Relaxed structures from a DFT study of N on O's site near the interface of amorphous HfO2 on amorphous InGaZn4O7

They can include metastable forms and reference structures, such as a clean host or a free molecule. Learned potentials proposed many of the starting structures, and made any amorphous part.

A periodic cell (Ga11Hf40In11NO156Zn44, charge +3), relaxed in r2SCAN:
263
Lattice="11 0 0 0 11 0 0 0 26.5684" pbc="T T T"
O 4.291 8.716 0.147
O 0.089 7.146 0.355
O 3.081 6.461 0.529
O 9.7 9.484 0.85
O 6.702 8.993 0.94
In 1.481 2.526 0.993
Zn 7.388 7.165 1.059
O 1.847 10.008 1.096
Zn 0.036 10.854 1.129
O 6.199 5.632 1.3
Zn 2.846 8.367 1.444
Zn 5.929 1.879 1.522
O 1.274 4.502 1.528
O 5.211 0.046 1.633
In 7.959 10.5 1.616
Zn 4.429 6.011 1.969
Zn 3.308 0.051 2.108
O 10.842 1.569 2.131
Zn 10.189 7.846 2.074
O 7.791 1.433 2.35
O 2.629 1.82 2.56
O 5.38 3.337 2.626
Zn 5.532 9.082 2.596
O 8.901 4.131 2.664
Zn 6.929 4.441 2.685
O 8.455 7.25 2.728
Ga 9.268 2.37 2.85
O 4.158 7.801 2.852
Zn 1.442 5.186 3.291
O 3.426 5.421 3.594
O 0.091 6.549 3.583
O 7.029 9.926 3.598
Zn 0.964 1.838 3.818
In 3.726 3.23 3.791
O 10.249 9.21 3.867
O 3.938 10.527 3.966
In 9.046 5.718 4.112
Zn 5.739 0.217 4.359
O 1.706 3.533 4.468
Zn 8.239 8.704 4.474
O 9.924 1.88 4.577
O 7.108 4.86 4.626
Ga 3.57 7.024 4.62
O 2.151 8.346 4.551
Ga 0.357 7.978 4.742
Zn 10.118 10.941 4.743
O 5.011 2.024 5.027
O 1.246 0.279 5.128
Ga 2.715 10.01 5.175
Zn 6.363 3.331 5.439
O 8.282 7.182 5.649
O 5.05 7.366 5.659
O 10.06 4.952 5.849
Zn 1.04 4.661 5.97
Zn 9.533 3.075 6.146
Zn 6.518 6.119 6.072
O 8.873 10.345 6.106
O 2.385 6.076 6.244
O 5.985 10.819 6.369
O 0.069 7.913 6.553
Ga 1.148 1.315 6.694
O 7.741 2.386 6.739
Zn 5.374 8.955 6.702
Zn 4.645 1.274 6.765
O 5.33 4.458 6.844
Ga 7.669 0.466 6.927
O 3.281 9.449 6.876
O 0.433 2.968 6.957
In 9.465 6.534 7.315
O 2.829 1.085 7.422
Zn 10.177 9.525 7.376
Zn 3.702 5.25 7.466
Zn 1.974 7.625 7.526
O 0.071 0.253 7.746
O 7.627 5.465 7.916
O 6.353 8.291 8.308
In 6.565 3.589 8.376
O 5.204 1.966 8.508
Ga 2.649 10.398 8.466
O 7.7 0.216 8.745
O 10.673 5.525 8.747
Zn 0.623 3.83 8.759
O 3.476 6.836 8.827
O 9.398 8.331 8.765
O 1.455 9.015 8.845
O 2.592 4.089 8.864
Zn 3.29 2.296 9.212
Zn 4.625 8.298 9.363
Ga 0.228 0.85 9.491
In 6.721 6.39 9.534
Zn 5.745 0.463 9.566
O 4.196 10.182 9.577
In 7.708 9.284 9.791
O 2.037 0.687 9.855
O 10.727 2.532 9.891
O 5.324 4.842 9.992
In 10.941 8.849 10.309
Zn 8.224 1.288 10.424
O 7.336 3.054 10.375
In 3.264 5.435 10.417
O 10.115 10.78 10.432
Ga 10.245 5.843 10.48
O 6.052 7.92 10.799
O 8.384 6.06 10.857
O 4.01 2.053 11.064
O 0.5 7.029 11.149
O 6.853 10.901 11.082
Zn 5.54 3.295 11.315
O 8.885 8.811 11.544
In 3.348 10.921 11.503
Zn 8.37 4.199 11.597
O 10.365 4.483 11.747
Zn 10.755 2.568 11.849
O 1.588 9.714 11.922
O 2.222 4.541 12.06
O 3.681 6.794 12.103
Zn 2.062 7.881 12.215
O 9.056 1.529 12.257
Zn 9.375 10.557 12.275
Zn 2.698 2.62 12.427
Ga 5.157 7.865 12.435
Zn 8.199 7.296 12.511
O 4.628 9.607 12.606
Zn 6.288 10.68 12.912
Zn 0.56 5.47 13.019
O 0.957 1.717 13.148
O 5.094 3.959 13.106
O 3.658 0.841 13.472
O 8.116 4.023 13.527
Zn 3.473 5.123 13.536
O 6.426 7.01 13.469
Zn 1.03 10.736 13.533
O 6.462 1.53 13.698
Ga 8.183 2.185 13.79
O 9.534 6.594 13.758
O 1.351 7.17 13.873
Zn 6.389 4.993 14.013
O 10.163 9.965 13.982
Zn 10.624 8.08 14.292
O 2.95 3.168 14.392
O 6.969 9.574 14.374
Hf 4.785 2.169 14.641
O 10.998 4.253 14.617
Zn 4.001 10.241 14.681
Hf 1.125 2.704 15.047
O 4.336 8.294 14.994
O 2.022 9.913 15.047
O 9.161 1.375 15.098
Hf 9.236 5.178 15.192
O 3.113 5.786 15.352
Hf 8.577 10.266 15.386
O 7.248 5.818 15.569
Hf 2.486 7.705 15.56
Hf 6.437 7.776 15.569
O 5.217 3.728 15.926
O 8.412 8.236 16.03
O 4.734 0.679 16.057
O 8.265 3.668 16.194
O 0.476 8.167 16.157
O 0.563 1.22 16.25
O 7.475 0.432 16.643
O 2.071 3.206 16.826
Hf 0.915 10.289 16.779
Hf 3.538 4.589 16.948
O 9.795 5.938 16.919
O 9.874 10.056 16.919
O 5.412 6.47 17.021
O 5.837 9.051 17.143
Hf 8.841 1.993 17.152
Hf 6.724 4.622 17.36
Hf 10.001 7.854 17.504
O 2.706 8.67 17.451
Hf 5.791 0.02 17.683
O 10.427 3.425 17.928
O 2.96 6.109 18.13
O 1.891 0.257 18.253
O 7.371 2.731 18.326
Hf 4.538 7.777 18.28
Hf 1.002 2.145 18.393
O 4.976 4.245 18.419
O 10.124 1.067 18.522
O 7.831 5.637 18.688
O 0.228 9.28 18.748
O 8.583 8.537 18.821
O 0.187 6.469 18.969
O 4.416 9.891 19.039
Hf 9.703 4.955 19.068
O 7.422 0.112 19.164
O 5.114 1.516 19.19
O 2.339 3.714 19.259
Hf 2.117 9.352 19.431
Hf 9.303 10.442 19.429
O 5.895 7.479 19.794
Hf 1.844 5.651 19.883
Hf 4.278 3.357 20.067
O 3.223 7.654 20.095
O 8.793 3.433 20.33
Hf 7.324 1.956 20.379
Hf 7.871 7.681 20.445
O 0.79 1.884 20.498
Hf 4.484 0.165 20.602
O 0.052 4.518 20.684
O 2.501 10.789 20.707
O 9.156 6.3 20.933
O 9.137 0.831 21.038
O 6.035 3.499 21.04
O 3.619 5.071 21.113
O 9.137 9.264 21.18
O 1.211 8.645 21.299
O 3.642 1.898 21.429
O 6.227 0.585 21.537
Hf 10.177 2.608 21.483
Hf 4.837 7.546 21.565
O 4.612 9.563 21.946
Hf 1.863 1.102 22.08
O 1.392 6.083 22.08
O 6.828 8.365 22.153
N 0.683 9.556 22.223
Hf 10.314 5.673 22.428
O 6.019 6.092 22.446
O 7.778 2.582 22.692
Hf 6.567 4.184 22.936
Hf 9.719 10.25 22.886
O 10.917 1.199 22.988
O 1.777 3.267 22.963
Hf 2.966 4.81 23.039
O 1.847 10.046 22.99
Hf 6.237 10.246 23.037
O 10.281 3.823 23.141
O 3.611 7.212 23.152
Hf 1.598 7.832 23.253
O 8.355 5.587 23.469
O 8.039 0.058 23.569
O 4.622 3.697 23.675
O 8.774 8.611 23.868
O 10.88 7.01 24.005
O 2.336 1.135 24.112
Hf 7.189 7.229 24.062
O 5.542 0.698 24.353
Hf 0.484 2.56 24.594
O 5.817 8.891 24.598
Hf 7.695 1.672 24.746
O 2.386 5.842 24.709
O 10.848 9.898 24.766
Zn 9.091 4.32 24.926
Hf 4.004 2.134 25.022
O 7.185 3.713 24.963
O 9.508 2.165 25.146
O 5.65 6.206 25.13
O 2.262 8.528 25.065
Hf 1.849 10.531 25.333
Hf 3.966 7.298 25.358
Hf 9.93 8.24 25.544
O 10.914 4.318 25.609
O 2.331 3.194 25.734
O 8.265 7.109 25.86
O 3.648 0.314 26.053
O 0.735 1.064 26.184
Zn 5.936 4.564 26.249
Hf 5.473 10.295 26.233
O 7.257 0.437 26.338
Hf 1.242 5.594 26.429
O 5.184 2.752 26.457

A periodic cell (Ga11Hf40In11NO156Zn44, charge +3), relaxed in r2SCAN:
263
Lattice="11 0 0 0 11 0 0 0 26.5684" pbc="T T T"
O 4.473 8.718 0.054
O 3.072 6.585 0.525
O 0.107 7.253 0.724
In 1.535 2.667 0.924
O 6.86 9.009 0.864
O 1.949 10.115 1.035
Zn 0.106 10.939 1.026
O 9.746 9.565 1.075
Zn 7.398 7.145 1.169
O 6.199 5.614 1.301
Zn 2.924 8.474 1.318
O 5.288 0.035 1.54
Zn 5.94 1.889 1.508
O 1.399 4.633 1.475
In 7.989 10.566 1.68
Zn 4.406 6.004 1.905
Zn 3.386 0.133 2.046
O 10.874 1.671 2.052
Zn 10.206 7.964 2.34
O 7.785 1.503 2.374
O 2.648 1.879 2.5
Zn 5.595 9.159 2.459
O 5.328 3.355 2.571
O 8.883 4.17 2.692
Zn 6.905 4.417 2.706
O 4.238 7.868 2.744
Ga 9.299 2.413 2.82
O 8.428 7.291 2.842
Zn 1.454 5.231 3.27
O 3.446 5.5 3.603
O 7.041 9.952 3.608
Zn 0.987 1.851 3.751
In 3.713 3.268 3.787
O 0.084 6.501 3.75
O 3.944 10.558 3.918
O 10.299 9.162 4.025
In 9.012 5.718 4.169
Zn 5.732 0.225 4.368
O 1.696 3.557 4.444
Ga 3.705 7.169 4.448
O 9.94 1.869 4.542
Zn 8.202 8.708 4.54
O 7.052 4.87 4.637
O 2.204 8.344 4.587
Zn 10.135 10.943 4.756
Ga 0.431 7.92 4.877
O 4.984 2.047 5.031
O 1.272 0.312 5.101
Ga 2.737 10.049 5.155
Zn 6.334 3.342 5.474
O 5.052 7.41 5.647
O 8.233 7.185 5.723
O 9.973 4.913 5.903
Zn 0.955 4.623 5.962
Zn 9.499 3.026 6.136
Zn 6.48 6.127 6.093
O 8.862 10.373 6.121
O 2.21 5.986 6.443
O 5.973 10.838 6.365
Ga 1.149 1.309 6.683
O 0.041 7.898 6.655
Zn 5.339 8.984 6.728
Zn 4.615 1.272 6.768
O 7.712 2.384 6.752
Ga 7.641 0.474 6.942
O 5.317 4.484 6.886
O 3.329 9.575 6.864
O 0.38 2.928 6.963
In 9.429 6.51 7.354
Zn 10.117 9.516 7.388
O 2.811 1.142 7.463
Zn 3.642 5.199 7.46
O 0.14 0.179 7.748
Zn 1.842 7.461 7.701
O 7.616 5.44 7.976
O 6.322 8.292 8.321
In 6.552 3.58 8.405
O 5.197 1.961 8.518
Ga 2.624 10.395 8.463
Zn 0.608 3.836 8.744
O 7.675 0.205 8.757
O 10.694 5.556 8.773
O 9.373 8.335 8.805
O 2.569 4.059 8.926
O 3.493 6.808 8.876
O 1.504 8.964 8.916
Zn 3.276 2.272 9.226
Zn 4.588 8.309 9.369
Ga 0.21 0.851 9.473
In 6.676 6.39 9.547
Zn 5.713 0.464 9.594
O 4.168 10.186 9.608
O 10.655 2.526 9.835
In 7.681 9.282 9.807
O 2.006 0.669 9.879
O 5.326 4.819 10.058
In 10.931 8.873 10.33
Zn 8.223 1.262 10.428
O 7.324 3.023 10.398
In 3.273 5.416 10.442
O 10.088 10.8 10.434
Ga 10.22 5.867 10.493
O 6.029 7.928 10.81
O 8.357 6.068 10.871
O 4.013 2.006 11.085
O 6.829 10.896 11.101
O 0.452 7.051 11.194
Zn 5.534 3.252 11.343
In 3.294 10.891 11.529
Zn 8.354 4.195 11.575
O 8.869 8.831 11.564
O 10.344 4.48 11.731
Zn 10.707 2.56 11.786
O 1.536 9.705 11.975
O 2.211 4.534 12.067
O 3.656 6.78 12.147
Zn 2.031 7.87 12.239
O 9.031 1.511 12.288
Zn 9.381 10.558 12.298
Zn 2.659 2.611 12.364
Ga 5.13 7.855 12.432
Zn 8.18 7.313 12.504
O 4.605 9.591 12.652
Zn 6.275 10.672 12.925
O 0.951 1.735 13.018
Zn 0.561 5.402 13.009
O 5.075 3.922 13.144
O 3.607 0.794 13.521
O 8.097 4.016 13.511
O 6.415 7.021 13.46
Zn 3.446 5.075 13.573
Zn 1.013 10.778 13.622
O 6.434 1.516 13.739
Ga 8.156 2.176 13.807
O 9.468 6.602 13.792
Zn 6.382 5.03 13.915
O 1.331 7.076 13.88
O 10.13 9.923 14.017
Zn 10.636 8.049 14.246
O 2.903 3.138 14.354
O 6.956 9.562 14.395
Hf 4.727 2.133 14.649
O 10.929 4.217 14.605
Zn 3.982 10.161 14.672
Hf 1.093 2.648 14.968
O 4.33 8.195 15.048
O 2.047 9.683 14.971
O 9.145 1.394 15.144
Hf 9.188 5.151 15.164
O 3.041 5.665 15.405
Hf 8.562 10.214 15.411
O 7.174 5.799 15.537
Hf 2.456 7.598 15.557
Hf 6.405 7.761 15.576
O 0.712 0.864 15.699
O 5.075 3.678 16.007
O 4.697 0.644 16.08
O 8.151 3.666 16.149
O 8.362 8.221 16.09
O 0.463 8.077 16.168
O 7.437 0.405 16.617
Hf 0.955 10.201 16.694
O 1.96 3.03 16.805
O 9.679 5.886 16.948
Hf 3.375 4.485 17.049
O 5.409 6.487 17.043
O 9.882 9.952 16.979
Hf 8.723 2.021 17.133
O 5.795 9.046 17.194
Hf 6.584 4.615 17.282
O 2.673 8.764 17.411
Hf 10.023 7.783 17.529
Hf 5.743 0.03 17.708
O 10.4 3.42 17.855
O 2.901 6.191 18.082
O 1.819 0.308 18.204
Hf 4.433 7.776 18.22
O 10.159 1.041 18.294
O 7.242 2.798 18.274
O 4.889 4.267 18.442
Hf 0.932 2.183 18.503
O 7.706 5.671 18.721
O 0.238 9.213 18.831
O 0.139 6.481 18.927
O 8.594 8.459 18.903
Hf 9.674 4.936 19.029
O 7.442 0.211 19.076
O 2.326 3.82 19.143
O 4.364 9.917 19.099
O 5.115 1.497 19.249
Hf 9.308 10.417 19.174
Hf 2.141 9.464 19.345
O 5.591 7.267 19.776
Hf 1.821 5.758 19.924
Hf 4.227 3.365 20.095
O 8.879 3.361 20.144
Hf 7.605 7.286 20.121
O 2.943 7.728 20.174
Hf 7.291 2.023 20.299
O 0.731 1.969 20.524
Hf 4.501 0.158 20.73
O 0.039 4.634 20.683
O 9.045 6.191 20.829
O 9.219 0.989 20.881
O 2.471 10.592 20.905
O 6.023 3.524 20.999
O 3.558 5.069 21.1
N 9.816 10.729 21.179
O 3.542 1.861 21.345
O 8.717 9.8 21.366
O 6.33 0.618 21.511
Hf 10.136 2.836 21.639
Hf 4.832 7.596 21.663
O 6.947 8.201 21.912
O 4.83 9.587 21.991
Hf 1.76 1.049 22.109
O 1.424 6.149 22.159
Hf 10.29 6.009 22.366
O 10.713 8.084 22.389
O 8.016 2.742 22.485
O 5.932 6.074 22.507
Hf 6.785 10.143 22.812
Hf 6.625 4.215 22.891
O 10.931 1.369 23.029
O 1.817 3.268 22.95
Hf 2.978 4.807 23.063
O 1.3 9.997 23.141
O 10.409 4.107 23.212
O 3.563 7.333 23.177
Hf 10.103 9.963 23.221
O 8.412 5.708 23.402
Hf 1.508 7.887 23.403
O 8.411 0.127 23.592
O 4.689 3.668 23.576
O 2.564 1.04 23.953
O 8.769 8.612 24.125
Hf 7.262 7.195 24.204
O 5.839 0.677 24.252
O 6.045 8.932 24.43
Hf 0.565 2.67 24.614
O 0.112 6.933 24.674
Hf 7.795 1.634 24.767
O 7.264 3.74 24.838
O 2.519 5.8 24.763
Hf 4.166 2.075 24.918
Zn 9.201 4.369 24.896
O 2.345 8.58 25.127
O 9.576 2.302 25.157
O 5.696 6.212 25.175
O 10.855 9.835 25.157
Hf 4.007 7.291 25.338
Hf 1.947 10.571 25.272
O 2.511 3.086 25.638
O 0.036 4.3 25.761
O 3.818 0.257 25.912
Hf 9.911 8.186 25.888
O 8.311 6.903 25.979
O 0.848 1.134 26.104
Hf 5.651 10.287 26.07
Zn 6.045 4.535 26.231
O 7.42 0.441 26.341
O 5.368 2.698 26.363
Hf 1.197 5.819 26.393

A periodic cell (Ga11Hf40In11NO156Zn44, charge +2, net moment 1 μB), relaxed in r2SCAN:
263
Lattice="11 0 0 0 11 0 0 0 26.5684" pbc="T T T"
O 4.995 2.953 0.113
O 3.134 6.547 0.444
O 0.2 7.106 0.396
O 6.728 9.006 0.854
In 1.512 2.557 1.015
O 9.752 9.436 0.995
Zn 7.415 7.208 1.132
O 1.867 10.09 1.087
Zn 0.031 10.89 1.074
Zn 2.86 8.438 1.255
O 6.234 5.662 1.362
O 5.277 0.082 1.542
O 1.327 4.548 1.515
Zn 5.94 1.93 1.557
In 7.984 10.509 1.591
Zn 4.429 6.065 1.884
Zn 3.372 0.097 2.039
O 10.877 1.59 2.132
Zn 10.25 7.829 2.144
O 7.823 1.445 2.336
Zn 5.54 9.197 2.484
O 2.678 1.848 2.563
O 8.948 4.144 2.695
Zn 6.983 4.479 2.719
O 4.177 7.886 2.706
Ga 9.294 2.374 2.85
O 5.514 3.287 2.835
O 8.484 7.251 2.781
Zn 1.468 5.214 3.29
O 3.458 5.486 3.554
O 0.113 6.549 3.625
O 7.05 9.932 3.574
Zn 0.996 1.835 3.824
In 3.743 3.258 3.812
O 10.286 9.188 3.945
O 3.977 10.512 3.911
In 9.07 5.714 4.159
Zn 5.759 0.212 4.379
Ga 3.687 7.149 4.44
O 1.721 3.556 4.454
Zn 8.243 8.681 4.455
O 9.944 1.864 4.577
O 2.201 8.34 4.577
O 7.149 4.845 4.677
Zn 10.12 10.932 4.748
Ga 0.407 7.962 4.796
O 1.293 0.288 5.128
O 4.955 1.991 5.084
Ga 2.763 10.03 5.156
Zn 6.327 3.307 5.401
O 5.084 7.388 5.586
O 8.282 7.183 5.681
O 10.041 4.919 5.886
Zn 1.009 4.607 5.998
Zn 9.508 3.04 6.149
Zn 6.519 6.108 6.083
O 8.885 10.355 6.131
O 2.284 5.987 6.372
O 6.004 10.8 6.368
O 0.064 7.88 6.59
Ga 1.152 1.277 6.716
O 7.727 2.362 6.748
Zn 5.378 8.942 6.704
Zn 4.63 1.211 6.803
O 5.333 4.454 6.845
O 3.348 9.522 6.86
Ga 7.668 0.451 6.956
O 0.403 2.912 6.965
In 9.457 6.504 7.344
Zn 10.154 9.489 7.382
O 2.816 1.087 7.486
Zn 3.677 5.183 7.453
Zn 1.897 7.48 7.615
O 0.118 0.174 7.767
O 7.633 5.423 7.94
O 6.347 8.244 8.295
In 6.562 3.549 8.37
O 5.213 1.926 8.526
Ga 2.645 10.349 8.474
O 7.689 0.177 8.773
Zn 0.614 3.788 8.766
O 10.676 5.494 8.777
O 3.49 6.775 8.844
O 9.399 8.292 8.777
O 2.58 4.022 8.886
O 1.487 8.935 8.868
Zn 3.282 2.238 9.234
Zn 4.617 8.252 9.345
Ga 0.227 0.793 9.51
Zn 5.723 0.433 9.612
In 6.719 6.329 9.554
O 4.193 10.132 9.595
In 7.693 9.237 9.789
O 2.026 0.608 9.898
O 10.713 2.476 9.884
O 5.325 4.782 10.007
In 10.953 8.797 10.335
O 7.336 3.011 10.383
In 3.261 5.373 10.415
O 10.108 10.724 10.442
Zn 8.197 1.245 10.458
Ga 10.233 5.79 10.513
O 6.045 7.872 10.779
O 8.372 6.001 10.891
O 4.028 1.971 11.069
O 6.83 10.852 11.117
O 0.479 6.976 11.194
Zn 5.544 3.236 11.325
O 8.858 8.745 11.528
In 3.331 10.828 11.53
Zn 8.358 4.138 11.63
Zn 10.73 2.5 11.843
O 10.356 4.418 11.767
O 1.573 9.615 11.926
O 2.208 4.463 12.039
O 3.679 6.712 12.103
O 9.033 1.482 12.298
Zn 2.063 7.798 12.286
Zn 9.306 10.499 12.258
Zn 2.695 2.542 12.392
Ga 5.158 7.784 12.403
Zn 8.208 7.253 12.55
O 4.592 9.495 12.635
Zn 6.217 10.654 12.948
Zn 0.551 5.4 13.049
O 0.962 1.605 13.085
O 5.1 3.893 13.118
O 3.739 0.739 13.482
Zn 3.465 5.037 13.502
O 6.404 6.968 13.479
Zn 0.976 10.627 13.531
O 8.101 3.976 13.555
O 6.481 1.489 13.764
O 9.516 6.545 13.813
Ga 8.204 2.144 13.876
O 1.369 7.062 13.933
O 10.118 9.885 13.927
Zn 6.37 4.956 14.027
O 2.924 3.05 14.337
Zn 10.651 8.019 14.324
O 6.969 9.531 14.354
O 10.961 4.175 14.611
Hf 4.778 2.131 14.666
Zn 3.932 10.16 14.722
Hf 1.084 2.597 14.979
O 1.979 9.825 15.031
O 9.247 1.377 15.171
Hf 9.208 5.086 15.218
O 4.28 8.249 15.165
O 3.152 5.657 15.297
Hf 8.583 10.274 15.365
O 7.228 5.801 15.564
Hf 6.428 7.777 15.571
Hf 2.465 7.518 15.709
O 5.173 3.704 15.974
O 4.66 0.688 16.117
O 8.363 8.239 16.067
O 8.189 3.613 16.236
O 0.498 8.048 16.183
O 0.711 1.143 16.263
O 7.39 0.471 16.525
O 1.981 3.207 16.721
O 9.961 9.987 16.751
Hf 0.985 10.227 16.807
O 9.702 5.902 16.942
Hf 3.467 4.534 16.966
O 5.475 6.559 17.067
O 5.856 9.117 17.164
Hf 8.681 1.928 17.322
Hf 6.688 4.716 17.379
Hf 9.961 7.875 17.477
O 2.653 8.835 17.498
Hf 5.772 0.086 17.702
O 2.856 6.298 17.823
O 10.366 3.406 18.011
Hf 4.495 7.918 18.212
Hf 0.985 2.142 18.319
O 1.898 0.265 18.397
O 10.168 0.991 18.434
O 7.348 2.975 18.445
O 4.937 4.363 18.419
O 0.205 9.306 18.688
O 7.8 5.83 18.775
O 8.653 8.628 18.844
O 0.135 6.533 18.893
O 7.574 0.456 18.988
O 2.372 3.827 19.014
Hf 9.684 5.012 19.049
O 4.441 9.96 19.063
O 5.092 1.546 19.2
Hf 2.03 9.439 19.492
Hf 9.365 10.479 19.583
Hf 1.827 5.759 19.767
O 5.731 7.418 19.759
Hf 4.25 3.36 20.008
O 3.066 7.684 20.068
Hf 7.729 7.564 20.259
O 8.808 3.631 20.43
O 0.865 1.917 20.474
Hf 7.347 2.094 20.46
O 0.146 4.628 20.615
Hf 4.539 0.178 20.682
O 9.235 6.477 20.939
O 9.148 1.067 20.968
O 5.957 3.62 21.036
O 3.43 5.045 20.956
O 2.589 10.585 21.039
O 8.105 9.491 21.071
O 0.655 8.783 21.219
N 10.671 9.7 21.329
O 3.599 1.914 21.375
Hf 10.271 2.733 21.43
O 6.302 0.63 21.534
Hf 4.739 7.45 21.558
O 4.986 9.49 21.758
O 1.435 6.338 21.966
Hf 1.868 1.129 22.138
O 6.76 7.725 22.197
Hf 10.451 5.825 22.328
O 5.102 5.799 22.649
Hf 6.83 9.925 22.565
O 7.638 2.651 22.704
O 1.72 3.361 22.907
O 10.911 1.369 23.004
Hf 6.446 4.234 22.997
Hf 3.083 4.804 22.959
O 10.222 4 23.064
O 3.549 7.84 23.178
Hf 1.585 8.131 23.157
O 1.322 10.183 23.273
Hf 10.036 10.427 23.292
O 8.048 5.617 23.431
O 8.208 0.172 23.497
O 4.546 3.572 23.709
O 10.911 7.183 23.917
O 8.822 8.709 23.875
O 2.41 1.258 24.11
Hf 7.282 7.327 24.276
O 6.103 9.097 24.433
O 5.627 0.981 24.545
Hf 0.473 2.754 24.592
O 2.533 5.882 24.582
Hf 7.663 1.703 24.681
Zn 9.009 4.365 24.806
O 7.08 3.726 25.014
Hf 4.051 2.17 25.127
O 9.503 2.334 25.103
O 2.026 8.549 25.137
Hf 3.94 7.393 25.223
O 10.707 10.049 25.157
O 5.693 6.387 25.256
Hf 1.873 10.619 25.339
O 10.862 4.549 25.481
Hf 10.082 8.186 25.641
O 2.227 3.391 25.753
O 8.422 7.104 25.966
O 3.66 0.349 26.063
Hf 5.586 10.396 26.052
O 0.761 1.18 26.157
O 7.399 0.441 26.307
Zn 5.918 4.639 26.295
Hf 1.372 5.543 26.353
O 4.298 8.849 26.482
